Computed values

- Ca4Cu3Al (No. 25): r²SCAN density of states at the Fermi level 0.62 per eV per atom
- RbMgGaF6 (No. 74): r²SCAN cell volume per atom 14.6 Å³ per atom
- Sr2RhIr3Ge4 (No. 115): r²SCAN (remark: metallic, and in good metals electrons carry most of the heat) K/G 2.91, longitudinal elastic wave velocity (vl) 4.36 km/s, shear-wave speed cs 2.12 km/s, average elastic wave velocity vm 2.38 km/s, Debye temperature θD 266 K, minimum lattice thermal conductivity 0.68 W m-1 K-1
- Cs3Ga3V4O16 (P-1): r2SCAN shifted to the HSE06 gap long-wavelength refractive index 1.87, high-frequency dielectric constant ε∞ 3.50, n at 589 nm 1.91, optical birefringence (λ → ∞) 0.077, double refraction for 589 nm light 0.079, Abbe no. 27